DFT results

LAK on r2SCAN geometries gives an O atom (bonded to 1 Ga and 3 Zn; 3.75 Å from the defect) at an O vacancy (charge +2; the missing O was bonded to 1 In, 1 Ga and 2 Zn; nearest metals Zn at 2.1 Å, In at 2.2 Å, Zn at 2.3 Å, Ga at 2.6 Å and Ga at 3.6 Å) in amorphous InGaZnO4 quenched at 3 K/ps (remark: such values missed their lab check; a learned potential made the glass; includes a lasting rearrangement of the glass) a quadrupole coupling C_Q of ¹⁷O of 1.85 MHz.